Simulation summary

| Formula | Space group | Functional | Remark | Net moment [μB per atom] |
|---|---|---|---|---|
| AuNTi₂ | P4/nmm | r²SCAN | the magnetic order is undecided | 0.10 |
| CuMo₃S₁₄TaW₃ | R3 | r2SCAN+rVV10 | - | 0.00 |
| Sc12Co6Pb | Im-3 | r²SCAN | - | 0.02 |
| lithium orthotitanate | Cmcm | HSE | - | 0.00 |
| Al₂CMo₃ | P4₁32 | HSE | - | 0.00 |
| Au₃Lu₃Sb₄ | I4̄3d | GGA-PBEsol | - | 0.00 |
| CsPt₈Si₈ | I4₁/a | r²SCAN | - | 0.00 |
| Ru₂SbTi | I4/mmm | r2SCAN-L | - | 0.00 |
| Mg2In4SeS7 | Cm | r²SCAN | - | 0.00 |
| CsSe₆Ta₃ | P6̄2m | r²SCAN | - | 0.00 |
| scheelite-type barium molybdate | I4₁/a | r²SCAN | - | 0.00 |
| Al₅Ga₄Sb₉ | P3m1 | r2SCAN+rVV10 | - | 0.00 |
| GaNaO₃Sr | Cc | r²SCAN | - | 0.00 |
| strontium cyanamide | Pnnm | r²SCAN | - | 0.00 |
| ZrWTeO8 | C2 | r²SCAN | - | 0.00 |
| Ti2BO | P-6m2 | r²SCAN | - | 0.00 |
| N₂ThTi | Cmcm | r²SCAN | - | 0.00 |
| B₂Ir₅Mg₂Ni | P4/mbm | r²SCAN | the magnetic order is undecided | 0.00 |
| N₁₀Si₃Ti₈ | R3m | r²SCAN | - | 0.00 |
| aluminium titanate | P1̄ | r²SCAN | - | 0.00 |
| MoO₅Y₂ | C2/m | r²SCAN | - | 0.00 |
| YBiTe3 | R3m | r2SCAN+rVV10 | - | 0.00 |
| CN₂Ta₃ | P6̄2m | r²SCAN | - | 0.00 |
| Cl₃Mg₂S₂ | C2 | r²SCAN | - | 0.00 |